DFT (PBEsol) gives trigonal La₂NiPd₃Zn₃Ge₃ [P3m1] a mean density of states in a window of roughly ±0.4 eV centred on E_F of 0.461 states/eV per atom and an energy relative to the composition-weighted average of La₂Pd₄Zn₃Ge₃ and La₂Ni₄Zn₃Ge₃ in their P6/mmm forms of 9.457 meV atom⁻¹.